First-principles data

crystal	system	functional	remark	result
reaction Ru(C6H6)(chd)* → Ru(cyclo[CH2CHCHCHCHCH])(C6H6)* + H* on Ru(0001) precovered with 7.5 H per nm²	1.59 nm² cell, chd: 1,3-cyclohexadiene	optB88-vdW//rev-vdW-DF2	the same calculation in rev-vdW-DF2 missed its lab check on clean surfaces' barriers; any barrier to entering the layer is left out	saddle-point energy with respect to the gaseous reactant -0.40 eV
the reaction O2* → 2 O* on Rh(111) precovered with 1.9 (EtCp) per nm²	1.57 nm² cell	r2SCAN+rVV10//rev-vdW-DF2	the same calculation in rev-vdW-DF2 missed its lab check on clean surfaces' barriers; any barrier to entering the layer is left out; the slab's lower magnetic state isn't used	saddle-point energy with respect to the gaseous reactant -1.86 eV
SiCl2I2* → SiCl2I* + I* on the Si/Ti-terminated C54-TiSi2(131) surface (lattice parameters a < b < c)	-	RPBE//rev-vdW-DF2	it probably has a faster way to split	saddle-point energy with respect to the gaseous reactant -1.00 eV
elementary step NH3* → NH2* + H* on O-covered Mo(110) with 8.0 preadsorbed O atoms per nm²	1.12 nm² of surface per periodic cell	r2SCAN+rVV10//rev-vdW-DF2	the same calculation in rev-vdW-DF2 missed its lab check on clean surfaces' barriers; any barrier to entering the layer is left out	saddle-point energy with respect to the gaseous reactant -0.26 eV
the reaction Ir(C2H4)2(acac)* → Ir(C2H4)2* + acac* on Ir(111)	acac: acetylacetonate	RPBE//rev-vdW-DF2	it probably has a faster way to split; DFT didn't follow the whole path	saddle-point energy with respect to the gaseous reactant 0.65 eV
SiBr3Cl(a) → SiBr3(a) + Cl(a) on the Si-terminated (10-12) face of TaSi2	-	RPBE//rev-vdW-DF2	only an estimate, as no saddle converged	saddle-point energy with respect to the gaseous reactant 1.26 eV
dissociation of adsorbed Si3H8 into adsorbed SiH3SiH2 and SiH3 on Si-terminated hexagonal MoSi2(10-11)	-	RPBE//rev-vdW-DF2	a lower path, on which other bonds change too, may exist; further bonds break past the saddle	saddle-point energy with respect to the gaseous reactant 1.59 eV
elementary step *CH3Cl → *CH3 + *Cl over Sc/Si-terminated ScSi(010) (lattice parameters ordered c < a < b)	-	r2SCAN+rVV10//rev-vdW-DF2	the same calculation in rev-vdW-DF2 missed its lab check	saddle-point energy with respect to the gaseous reactant -0.50 eV
elementary step RuO4* → RuO3* + O* on the Al termination of RuAl(100) at 22.3 nm⁻² Ru precoverage	1.07 nm² of surface per periodic cell	optB88-vdW//rev-vdW-DF2	the same calculation in rev-vdW-DF2 missed its lab check on clean surfaces' barriers; the surface itself rearranges; the layer rearranges into a lower form than its reference; the layer is metastable	saddle-point energy with respect to the gaseous reactant -7.40 eV; difference in gas-referenced transition-state energy between the covered and clean surfaces (covered − clean) 0.18 eV
the reaction SiI2* → SiI* + I* on Si-terminated NbSi2(10-12)	-	optB88-vdW//rev-vdW-DF2	the same calculation in rev-vdW-DF2 missed its lab check	saddle-point energy with respect to the gaseous reactant -2.26 eV